First-principles data

With PBEsol (partly with r2SCAN force constants) + T-matrix and Boltzmann transport, we obtain for Pd on Si's site in 3C-SiC in F-43m (charge +2, no free-carrier scattering, 1e20 defects/cm³, 300 K, relaxation-time approximation) (remark: the same calculation in r2SCAN missed its lab check on dopants that give free carriers; the defect's scattering is probably a little low; may not be converged in the phonon mesh; from a small supercell, whose images affect the defect strongly) a phonon frequency at 50% thermal conductivity accumulation of 2.7 THz and a phonon mean free path ℓ at which the normalised accumulated κ is 50% of 500 nm.